Calculated properties

(11-20)-oriented Mg2PCl surface (space group P-6m2, no. 187), t_film = 9.0 Å by r2SCAN meta-GGA → calculated smallest valence-to-conduction band gap at the same k-point 2.388 eV
(110)-oriented Pb2TeS surface (space group P4/mmm, no. 123), t_film = 6.3 Å by HSE03 → calculated smallest valence-to-conduction band gap at the same k-point 1.159 eV